Computed values

Task: estimate the hybrid DFT (HSE06) result for Bi$_2$ZrSb (space group Cmc2$_1$).
Answer: formation energy from the elements -0.32 eV atom⁻¹

Task: estimate the SevenNet-0 (machine-learned potential) result for Ag4NpO5 (space group I4/m).
Answer: formation energy from the elements -1.16 eV atom⁻¹

Task: estimate the DFT (PBEsol) result for Al$_5$Rh$_2$Ti (space group P2/m).
Answer: volume per atom 14.5 Å3/atom

Q: What does optB88-vdW give for MoTaSi$_2$C$_4$ (space group P3m1) (P3m1 order with 10% unlike pairs) (remark: doubtful: it includes the strain energy of another functional's geometry)?
A: The formation energy from the elements is 0.06 eV atom⁻¹.

Task: estimate the MACE-MPA-0 (machine-learned potential) result for MnCdO$_3$ (space group I4/mcm) (remark: not the ground state; without LO-TO splitting).
Answer: highest-frequency Γ mode without LO–TO splitting 516 1/cm

Task: estimate the DFT (PBEsol) result for Co3AlCu3 (space group Imm2).
Answer: volume per atom 11.3 Å3/atom

Q: What does DFT (r2SCAN) give for GaTi$_4$C$_3$ MAX phase (-1% biaxial strain in the (0001) plane)?
A: The calculated E$_{gap}$ is 0.00 eV.

Task: estimate the PET-OMAD-S (machine-learned potential) result for ScY$_3$O$_6$ (space group R3).
Answer: volume per atom 13.5 Å3/atom